According to PBEsol, CdSnZn2Te4 [I-4] (+1.5% biaxial strain in the (001) plane, other dimensions held) has a strain energy Es of 3.726 meV atom⁻¹ and a mean biaxial stress (tension positive) of 1.254 GPa.
According to RPA@r2SCAN, Pb2MgNSb [P4/mmm] has a formation energy from the elements of 0.1 eV/atom.
At the mBEEF level, TaZr2TiN2 [#38] shows a formation energy from the elements of -1.2 eV/atom.
According to MS-PBEl, PbMn2F6 [#162] has a magnetic moment per atom of 1.1 μ_B/atom.